rev-vdW-DF2 run on (110)-oriented Hf2VC3 surface in I4/mmm, d_slab = 4.5 Å (remark: doubtful: it includes the strain energy of another functional's geometry) finished: γ_surf = 1.91 J/m2
r²SCAN run on Ti7Bi in I4/mmm, neutral Ti on the Bi site, 32-site supercell finished: mean outward relaxation of the nearest neighbours around the defect = -0.105 Å, largest host-atom relaxation distance = 0.206 Å
TM run on (101)-oriented Mg5Y surface in P4/mmm, d_slab = 13.3 Å finished: work function = 3.60 eV
TASK run on Ni2Mo3O8 in P6_3mc, Sb substitutional on Ni (6-fold site), 1 of 4 replaced finished: total spin moment per cell = 5 μ_B
r²SCAN run on Mn3Ni in P6_3/mmc finished: mean atomic volume = 10.3 Å3/atom
LDA run on HfSn2SiO8 in I-4m2, neutral Hf vacancy, 48-atom cell, from the pure elements (remark: doubtful: it includes the strain energy of another functional's geometry) finished: E_form = 18.43 eV
PBEsol run on (110)-oriented CoPtSi surface in F-43m, d_slab = 7.7 Å finished: work function = 4.92 eV
r2SCAN+SOC run on WAlN2 in P3m1 finished: DOS within ~0.4 eV of EF = 0.238 states/eV per atom
HSE12s run on (100)-oriented BaAg2SiS2Te2 surface in C2, d_slab = 7.1 Å (remark: doubtful: it includes the strain energy of another functional's geometry) finished: γ_surf = 0.18 J/m2
HSE06 run on In2Ga2PSb3 in P3m1 finished: calculated occupied-unoccupied gap = 0.095 eV
SevenNet-l3i5 (machine-learned potential) run on Ga3AlIn2Sb3As3 in P1 finished: isotropic aggregate VP = 3.852 km s⁻¹, speed of sound (shear waves, polycrystal) = 2.023 km s⁻¹, ΘD (elastic) = 220.0 K
HSE06 run on BeCdSn2As4 in I-4, (100) surface, 8.7 Å film finished: calculated smallest valence-to-conduction band gap at the same k-point = 1.157 eV
r²SCAN run on Rh2Al5 in P6_3/mmc, Ti substitutional on Rh (12-fold site), 1 of 8 replaced finished: substitutional energy = 2.96 eV
r²SCAN run on La2Ni4P3 in I-4m2, (100) surface, 5.9 Å film finished: γ_surf = 1.52 J/m2
rVV10 run on PdTeO3 in P2_1/m finished: E_f = -0.85 eV per atom
r2SCAN+SOC run on (001)-oriented B19 VPt surface, d_slab = 19.0 Å finished: work function = 5.05 eV
r2SCAN+rVV10 run on K2Cr2O7 in C2/c, neutral O vacancy (site 4 of 4), 44-atom cell finished: calculated largest Eg near the Fermi energy = 1.248 eV, calculated occupied-unoccupied gap = 1.248 eV
HSE06 run on Sc3RuRh2Ga3 in P-62m, neutral Sc vacancy, 27-atom cell, from the pure elements (remark: doubtful: it includes the strain energy of another functional's geometry) finished: E_form = 3.42 eV
r²SCAN run on (001)-oriented Ge3Si2 surface in I4_1/amd, H-terminated 13.9 Å slab finished: calculated band-gap energy = 1.08 eV [lab value: Si0.4Ge0.6 (alloy, amorphous): optical gap 1.53 eV (film, hydrogenated (about 10 at.% H), E04 gap (absorption 10^4 cm-1), photothermal deflection spectroscopy)]
PBEsol run on (100)-oriented Rb2MgHF3 surface in Immm, d_slab = 10.1 Å finished: electron affinity = 0.77 eV
HSE06 run on Co2Ni2Cu3 in Cm finished: DOS within ~0.4 eV of EF = 0.301 states/eV per atom, electron spin polarization in an energy window around EF = -32.91 %, maximum local spin moment = 2.072 μ_B
HSE06 run on (100)-oriented InGa3 surface in I4/mmm, d_slab = 10.2 Å (remark: doubtful: it includes the strain energy of another functional's geometry) finished: γ_surf = 0.51 J/m2
r2SCAN+D4 run on AlB2As3 in P3m1, Si substitutional on As (next to 3 Al and 1 B), 1 of 27 replaced (remark: doubtful) finished: total spin moment per cell = 0.334 μ_B, maximum local spin moment = 0.032 μ_B
r²SCAN run on (001)-oriented Ca2ScO3 surface in Immm, d_slab = 9.9 Å finished: average nearest-neighbor distance ⟨dNN⟩ = 2.237 Å, vertical distance between the film's topmost and bottommost nuclei = 8.662 Å, shortest interatomic contact = 2.023 Å